Simulation summary

Compound, System, Method, Remark, Lower limit of the log10 uptake rate ratio (bare Si/SiO2) at 400 °C, Lower limit of the log10 uptake rate ratio (bare Si/SiO2) at 500 °C, Lower limit of the log10 uptake rate ratio (bare Si/SiO2) at 600 °C, Upper bound of log₁₀ of the uptake rate on bare silicon relative to SiO2 at 400 °C, Upper bound of log₁₀ of the uptake rate on bare silicon relative to SiO2 at 500 °C, Upper bound of log₁₀ of the uptake rate on bare silicon relative to SiO2 at 600 °C
"bare Si(100), with buckled dimers (p(2×2)) versus amorphous SiO2 with 4.1 OH per nm²", "initial uptake of AsH3 with no inhibitor, precursor at 10 Pa", transition-state theory on r2SCAN+rVV10 (no better than guessing on published processes), "this method missed its lab check on sticking probabilities; first steps on ideal surfaces, not a film's selectivity; one patch of a glass that a learned potential made; the limits are for a further step that takes 1 s or no time; the slab has a lower form; this approach missed its lab check on selectivity", 16.6, 13.9, 10.8, 20.5, 17.3, 16.3